First-principles data

LAK ΔSCF on r2SCAN geometries run on amorphous phase of In-Ga-Zn-O with 4:1:1 cation stoichiometry, O atom (of a hydroxyl; neighbours Zn at 2.10 Å (which has 4 O), In at 2.17 Å (5 O), In at 2.27 Å (5 O); H at 1.012 Å; 1.01 Å from the defect) at an O vacancy holding two H (charge +2; as one H on metal and a hydroxyl; the missing O was bonded to 3 In and 1 Zn; nearest metals Zn at 1.9 Å, In at 2.1 Å, In at 2.2 Å, In at 2.4 Å and In at 3.6 Å) (remark: a learned potential made the glass; without the cell's charged background, about 0.2 eV higher per unit of positive charge) finished: O 1s XPS binding energy shift vs. the mean over O atoms in the defect-free film = 1.38 eV
PBEsol ΔSCF on HSE06 geometries run on Al2O3 on Al0.25Ga0.75N(0001), O atom (bonded to 3 Al at 1.82 to 1.91 Å; 5.2 Å from the defect's centre; 1.4 Å into the amorphous Al2O3 from the interface at the N face (000-1) of Al0.25Ga0.75N) at an O vacancy (charge +2; 2.9 Å into the amorphous Al2O3 from the interface at the N face (000-1) of Al0.25Ga0.75N) in a stack (remark: atoms' shifts narrowly missed their lab check; one small model of the interface; the glass has partly ordered; includes a wider rearrangement of the stack; atoms move off their sites) finished: O 1s BE shift vs. the same atom without the defect = 2.72 eV, initial-state component of the O 1s CLS vs. the same atom in the defect-free cell = 2.74 eV, final-state term of ΔE_B(O 1s) relative to the same atom in the defect-free model = -0.02 eV
r2SCAN ΔSCF on r2SCAN+rVV10 geometries run on Si(111):H with a single H on every topmost Si atom, O atom (in OH; bonded to H, and to Si of the surface; one of 2 alike) of reacted H2O2 (split into 2 × OH (on Si)), 0.87 nm⁻² coverage (remark: not checked against measurements; other products may be lower) finished: O 1s core-level shift (CLS) referenced to the O with H and O as bonded neighbors in isolated gas-phase H2O2 = -4.24 eV, initial-state part of the O 1s shift (relative to O bonded to H and O in gaseous H2O2) = -1.57 eV, final-state (screening) part of the O 1s shift (relative to O bonded to H and O in gaseous H2O2) = -2.67 eV
HSE06 ΔSCF on r2SCAN geometries run on a-InGaZnO4 (low density, 5.53 g/cc), O atom (of a hydroxyl; neighbours Zn at 1.96 Å (which has 4 O), Zn at 2.10 Å (4 O), Zn at 2.20 Å (5 O); H at 0.966 Å; 0.97 Å from the defect) at interstitial H (charge -1; as a hydroxyl; nearest metals Zn at 2.5 Å, Zn at 2.5 Å, Zn at 2.7 Å, Zn at 3.2 Å and Zn at 3.6 Å) (remark: a learned potential made the glass; it may ionize in a larger cell; metals trap two of the electrons, and in HSE06 such forms are almost never as stable as charge +1; includes a lasting rearrangement of the glass; without the cell's charged background, about 0.2 eV higher per unit of positive charge) finished: O 1s XPS binding energy shift vs. the mean over O atoms in the defect-free film = 0.78 eV
HSE06 ΔSCF on r2SCAN+rVV10 geometries run on α-cristobalite SiO2 (101) with a trimethylsiloxy grafting density of 2.4 nm⁻² and a surface OH density of 2.4 nm⁻², O atom (in a molecule with no bond to the surface; bonded to H and C; accepting an H bond from O, donating an H bond to O) of intact adsorbed EtOH, 0.61 nm⁻² coverage (remark: not checked against measurements; one of several forms of this termination) finished: core-level O 1s binding-energy shift (relative to O bonded to H and C in gaseous EtOH) = -1.24 eV
r2SCAN ΔSCF run on monoclinic HfO2(010) between TiN(001) electrodes, O atom (bonded to 3 Hf at 2.04 to 2.16 Å; 3.1 Å from the defect's centre; 4.4 Å into the monoclinic HfO2(010) from the electrode's outer plane) at N on O's site (2.1 Å into the monoclinic HfO2(010) from the electrode's outer plane) in a stack (remark: atoms' shifts narrowly missed their lab check; one small model of the interface; the stack has a lower, rebuilt form; includes a wider rearrangement of the stack; atoms move off their sites; the shift's zero is unsure by a few tenths of an eV) finished: O 1s XPS chemical shift relative to the average binding energy 3–5.5 Å from the metal electrode in defect-free monoclinic HfO2(010) = 0.76 eV
HSE06 ΔSCF on r2SCAN+rVV10 geometries run on hydroxylated α-Al2O3(0001) (15.3 bridging OH/nm²), O atom (in C2H6AlO3; bonded to C and O; accepting an H bond from O) of the adsorbed product of the step O-AlMe2* + O3 → O-AlMe(CH2-OOOH)* (earlier: AlMe3 monomer binds at O-H and loses Me as CH4), 0.73 nm⁻² coverage (remark: not checked against measurements; the product may have lower forms; less sure, as electrons probably drifted into a level that the hole pulls down) finished: O 1s core-level shift (CLS) from O bonded to O in the free O3 molecule = -4.11 eV
r2SCAN ΔSCF run on amorphous In-Ga-Zn oxide (In:Ga:Zn = 1:1:2), O atom (of a hydroxyl; neighbours Zn at 1.98 Å (which has 5 O), Zn at 2.05 Å (4 O), In at 2.33 Å (6 O); H at 1.002 Å; 1.0 Å from the defect) at interstitial H (charge +1; as a hydroxyl; nearest metals Zn at 2.2 Å, Zn at 2.4 Å, Zn at 2.5 Å, Ga at 2.5 Å and In at 2.7 Å) (remark: a learned potential made the glass; without the cell's charged background, about 0.2 eV higher per unit of positive charge) finished: O 1s XPS binding energy shift vs. the mean over O atoms in the defect-free film = 1.36 eV